Calculations on neutral antisite Zr on the Ir sublattice in intermetallic Zr4IrGa (I422) (pure-element reservoirs, 24-atom supercell) with HSE (remark: doubtful: it includes the strain energy of another functional's geometry) yield a formation energy of 2.80 eV.